DFT results

[r2SCAN] amorphous InGaZnO4, Ga atom (bonded to 5 O; 3.64 Å from the defect) at interstitial H (charge -1; as H on metal; nearest metals In at 1.7 Å, Ga at 2.4 Å, In at 2.6 Å, In at 3.1 Å and In at 3.2 Å) (remark: not checked against measurements; a learned potential made the glass; usually not the lowest form at this charge; without the cell's charged background, about 0.2 eV higher per unit of positive charge; with the core hole its sign may differ): initial-state Ga 1s core-level shift (CLS) from the mean Ga binding energy in the defect-free film = 0.04 eV, defect-induced initial-state shift in the Ga 1s binding energy of the same atom = -0.08 eV